DFT-PBE run on Co3Ni5B4 (No. 38), biaxial ε∥ = -2%, (001) plane finished: longest B bond length in the first coordination shell = 2.205 Å, ε⊥ (normal to the (001) plane) = 1.759 %
rev-vdW-DF2 run on B6N5P (No. 8), biaxial ε∥ = +1.6%, (001) plane finished: longest B bond length in the first coordination shell = 1.503 Å, ε⊥ (normal to the (001) plane) = -3.791 %
PBE+D3(BJ) run on AlB7N8 (Imm2), at 1.5 GPa finished: longest B bond length in the first coordination shell = 1.511 Å, volume strain εV = -4.093 %
DFT-PBE run on HfTiB2 (No. 11), biaxial ε∥ = +1%, (001) plane finished: longest B bond length in the first coordination shell = 1.869 Å, ε⊥ (normal to the (001) plane) = -0.507 %
DFT-PBEsol run on Ti5NiBSi2 (No. 38) finished: longest B bond length in the first coordination shell = 2.469 Å
DFT-r2SCAN run on In2BSb3 (No. 44) finished: longest B bond length in the first coordination shell = 2.460 Å
DFT-PBE run on GaB2As3 (No. 44), biaxial ε∥ = +1%, (001) plane finished: longest B bond length in the first coordination shell = 2.163 Å, ε⊥ (normal to the (001) plane) = -0.599 %
DFT-PBEsol run on cobalt monoboride (No. 62) finished: longest B bond length in the first coordination shell = 2.127 Å
DFT-r2SCAN run on beta-WB (Cmcm), at 10 GPa finished: longest B bond length in the first coordination shell = 1.847 Å, volume strain εV = -2.610 %
DFT-r2SCAN run on Ni3B (Pnma), +1.2% uniaxial strain along [010] finished: longest B bond length in the first coordination shell = 2.303 Å, average Poisson strain = -0.406 %
rev-vdW-DF2 run on AlB3N2As2 (No. 25), under 2 GPa finished: longest B bond length in the first coordination shell = 1.720 Å, volume strain εV = -4.258 %
DFT-PBEsol run on Al5B2P7 (No. 44), biaxial ε∥ = +3%, (001) plane finished: longest B bond length in the first coordination shell = 2.155 Å, ε⊥ (normal to the (001) plane) = -2.568 %